| Crystal | Symmetry | System | Method | Remark | Result |
|---|---|---|---|---|---|
| clean tungsten (110) surface | - | bis(tert-butylimido)bis(dimethylamido)molybdenum adsorbed on a full inhibitor layer of pyridine (bound by pyridine → C5H4N* + ½ H2; 4.7 per nm²), less one molecule per cell,, 1.48 nm² periodic slab model | transition-state theory on rev-vdW-DF2//r²SCAN+rVV10 | not checked against measurements; with estimated vibrations | Arrhenius activation energy Ea,des for desorption of the intact molecule, T = 250 °C 0.91 eV; decadic logarithm of the molecular desorption rate constant in s⁻¹ at 150 °C 8.8; decadic logarithm of the molecular desorption rate constant in s⁻¹ at 250 °C 10.9; decadic logarithm of the molecular desorption rate constant in s⁻¹ at 350 °C 12.3 |
| wurtzite GaN containing 16.7 at.% lanthanum relative to total cations | - | (0001) film biaxially strained by +1%, one Ga₄₀La₈N₄₈ SQS, P reversal in 48 f.u., lowest path found, path unconstrained | r²SCAN+rVV10 | - | VTS per cation 26.27 Å³; c/a (TS) 1.619; calculated E_gap (at the transition state) 1.53 eV |
| clean RuAl(110) surface | - | C atom (bonded to 3 H and C; 4.0 Å above the adsorbate-free surface's top heavy atom) of intact adsorbed Si(OEt)4, adsorption density 1.00 nm⁻² | r²SCAN ΔSCF on r²SCAN+rVV10 geometries | its lab check passed, but had no case like this; at best metastable, as a reacted form is lower; the hole is probably overscreened in this small cell; a charge-transfer final state, so the main line may lie higher | C 1s core-level binding energy (CLBE, Fermi-level reference, aligned to one measured peak) 285.04 eV |
| gas-phase dissociative electron attachment e⁻ + Si(OH)(OEt)3 → Si(OEt)3⁻ + OH | - | - | r²SCAN-D4//ωB97X-D3(BJ) | not checked against measurements | Eth (thermochemical, 0 K) 4.35 eV |
| CHCHCH(ads) → CHCHC(ads) + H(ads) on Ni-terminated δ-Ni₂Si(100) (axes b < a < c) | - | - | optB88-vdW//rev-vdW-DF2 | the same calculation in rev-vdW-DF2 missed its lab check | activation energy from the adsorbed reactant 0.76 eV |
| gas-phase dissociation MoOCl(OtBu)⁺ → MoOCl⁺ + OtBu | - | - | ωB97M-V//ωB97X-D3(BJ) | not checked against measurements | energy of dissociation at 0 K 4.51 eV |
| O vacancy with added H and OH near the interface of amorphous SiO2 on amorphous InGaZnO4 (model 2) | - | a-SiO₂ side of interface 1, d = 1.7 Å | r2SCAN | one site in one model; includes a wider rearrangement of the stack; a lower structure may be missing; not checked against measurements | binding energy (positive if bound) relative to a free H atom and a free OH radical (Fermi level at the VBM of amorphous InGaZnO4) 5.43 eV; binding energy (positive if bound) relative to a free H atom and a free OH radical (Fermi level at mid-gap of amorphous InGaZnO4) 6.94 eV |
| wurtzite-type CoO(0001) surface with a bridging OH coverage of 5.7 nm⁻² (model of the native oxide of Co) | - | reaction [C4H9S]* + MoCl5 → Cl* + [C4H9S]MoCl4 at a full inhibitor layer of butanethiol (bound by BuSH + OH* → C4H9S* + H2O; 5.7 per nm²), less one molecule per cell,, 1.40 nm² periodic slab model | HSE06-D3(BJ)//r²SCAN+rVV10 | not checked against measurements; in the adsorbed product the ligand only bridges to the surface; other bonds change too | reaction energy from the separated reactants to the adsorbed products -1.14 eV |
| reaction Ir(cod)* → Ir* + cod* on Si-terminated IrSi(011) (axes b < a < c) | - | cod: 1,5-cyclooctadiene | RPBE//rev-vdW-DF2 | this method puts whole depositions too far uphill | reaction energy at infinite separation of the adsorbed species 1.81 eV |
| substitutional aluminum on an zirconium site in a-Ru₅₀Zr₅₀ | - | mean value over the sites sampled | RPBE on r²SCAN geometries | not checked against measurements; a learned potential made the glass; only 1 site gave a value; sites were chosen for an easy hop of the host's atom | impurity–vacancy binding energy with a neighboring V_Zr (positive values mean attraction) 0.02 eV; Em into a neighbouring V_Zr 0.29 eV |
| magnesium oxide (MgO) | Fm3̄m, No. 225 | substitutional Pt on the Mg site, uncharged, 2 unpaired e⁻ | HSE06 | - | distance between Pt and its 6 nearest O neighbours 2.22 Å; Pt–O bond-stretching force constant (6 nearest O neighbours) 6.2 eV/Å² |
| (Ga, Nb) co-doped monoclinic ZrO₂ (P21/c) with 6.25% Ga and 6.25% Nb on the cation sites | - | fully relaxed, single Zr₂₈Ga₂Nb₂O₆₄ SQS | LDA | not checked against measurements | energy relative to the polar orthorhombic Pca2_1 phase -35.7 meV per formula unit |
| rutile TiO2 with 1 Y for Ti and 1 interstitial H in 8 formula units | - | lowest arrangement found, stress-free, space group P1, the ideal rutile cell's axes a ≤ b, single domain at 0 K and fixed strain | LDA | the same calculation in r2SCAN+rVV10 missed its lab check; undoped rutile TiO2 comes out much too soft | ΔD/(ε0 ΔE) along c between E = ±1 MV/cm 75.5; field-induced polarisation along c at 1 MV/cm, stiffer sense 6.47 μC/cm²; capacitive energy density on charging to 1 MV/cm along +c or −c, whichever is dielectrically stiffer 3.20 J/cm³; field-induced polarisation along c at 1 MV/cm, softer sense 6.73 μC/cm²; capacitive energy density at a c-axis field of 1 MV/cm (dielectrically softer polarity) 3.37 J/cm³ |
| gas-phase reaction SiCl3(CH2CH2CH3) + Si(NH2)(OSiH3)3 → Si(OSiH3)3(NHSiCl2(CH2CH2CH3)) + HCl | - | second reactant: a molecular model of an amino group on oxide; surface modeled: silicon oxynitride | PW6B95-D3(BJ)//ωB97X-D3(BJ) | not checked against measurements | activation enthalpy at 298 K relative to the separated reactants on the singlet surface 35.6 kJ/mol |
| Bi3/Mo(110) | - | not reacted with the substrate | RPBE | the same calculation in r2SCAN+rVV10 missed its lab check | energy of the heaped or upright form less the flat-lying form 2.77 eV |
| dissociation of adsorbed CH₂N into adsorbed CH₂ and N on Ir(111) | - | - | rev-vdW-DF2 | this method missed its lab check | activation energy from the adsorbed reactant 1.61 eV |
| dissociation of adsorbed CH₂CH(C)O into adsorbed CHCH(C)O and H on Rh(211) | - | - | r²SCAN+rVV10//rev-vdW-DF2 | not checked against measurements; the slab's lower magnetic state isn't used | reaction energy at infinite separation of the adsorbed species 0.17 eV |
| O3 adsorbed on bare monoclinic HfO2(-111) | - | coverage 0.76 per nm², intact | ωB97M-V//r²SCAN+rVV10 | - | E_ads (negative for stable adsorption) -1.11 eV |
| a-InGaZnO₄ cooled at a rate of 3 × 10¹² K/s | - | O atom (bonded to 1 In and 3 Ga; 2.48 Å from the defect) at interstitial H (charge -1; as a hydroxyl; nearest metals Zn at 2.5 Å, Ga at 2.7 Å, Ga at 2.8 Å, Zn at 2.8 Å and In at 2.9 Å) | HSE06 on r²SCAN geometries | such values missed their lab check; a learned potential made the glass; metals trap two of the electrons, and in HSE06 such forms are almost never as stable as charge +1 | ¹⁷O quadrupole coupling C_Q (eQV_zz/h) -3.14 MHz |
| pristine p(2×2)-reconstructed Ge(100) with buckled dimers | - | surface Ge atom (bonded to 3 Ge; level with the surface's top heavy atom; one of 4 alike) | r²SCAN ΔSCF on r²SCAN+rVV10 geometries | a 3p hole stands in for the 3d one | Ge 3d5/2 core ionization energy (vacuum-level reference, calibrated using one measured peak) 33.29 eV; binding energy offset of the germanium 3d5/2 photoemission peak from the substrate's own peak -0.51 eV; Ge 3d5/2 CLS in the initial-state approximation, relative to the substrate peak -0.52 eV; final-state relaxation term in BE(Ge 3d5/2) − BE(substrate Ge 3d5/2) 0.01 eV |
| interstitial Zn atom in porous organosilicate glass (SiCOH) with two methyls per three Si atoms | - | charge state q = 0, lowest-energy site per supercell, averaged over supercells | r2SCAN | this method missed its lab check; the glass is a bond-switching model | nearest-neighbour distance from Zn 3.29 Å |
| Σ77 (8-23)[11-2] symmetric tilt grain boundary in fcc Cu | - | - | r2SCAN | not checked against measurements | W_sep 2.96 J/m2 |
| amorphous Ga-Zn oxide (Ga:Zn = 1:1) | - | Ga atom (neighbours O at 1.82, 1.83, 1.84 and 1.88 Å; H at 2.08 Å; nearest metal Zn at 2.87 Å; 2.0 Å from the defect) at an O vacancy holding two H (charge +1; as two H on metals; the missing O was bonded to 2 Ga and 1 Zn; nearest metals Ga at 2.0 Å, Zn at 2.0 Å, Ga at 2.4 Å, Zn at 3.1 Å and Ga at 3.2 Å) | LAK on r²SCAN geometries | a learned potential made the glass; the structure isn't a minimum in HSE06; the isotropic part lacks core polarization; this form is never the stable one in HSE06 | Fermi contact term of the ⁶⁹Ga nucleus -63.2 MHz; smallest-magnitude ⁶⁹Ga A-tensor principal value -49.7 MHz; intermediate-magnitude principal component of the gallium-69 hyperfine interaction -67.9 MHz; principal value of A(⁶⁹Ga) with the largest magnitude -72.1 MHz |
| 4-formula-unit perovskite SrTiO₃ cell containing 1 Bi and 1 Li in place of Sr atoms | - | most favorable arrangement found, cell and ions relaxed, space group Pm, pseudo-cubic axes with a ≤ b ≤ c, monodomain fixed-strain response at 0 K | r²SCAN+rVV10 with PBEsol's Born charges and ε∞ | this method missed its lab check; the cell is polar, so this may be a frozen ferroelectric's response; omits the quantum motion that keeps real SrTiO3 non-polar | average static dielectric constant 59.0; static εr (E ∥ a) 65.8; b-axis static dielectric constant 79.2; static permittivity εc 32.0 |